## AlZnZr in Imma
r2SCAN results
remark: metallic, and in good metals electrons carry most of the heat
bulk over shear modulus: 1.38
longitudinal sound speed: 6.23 km/s
transverse sound speed: 3.78 km/s
mean sound speed: 4.18 km/s
Debye temperature: 483 K
minimum lattice thermal conductivity: 1.2 W/(m K)